Crystal, Symmetry, Method, Remark, Energy of mixing from BaTiP2 and BaHfP2 in the R-3m structure [meV/atom]
Ba3Hf2TiP6, C2/m, DFT-LDA, doubtful: it includes the strain energy of another functional's geometry, 8.019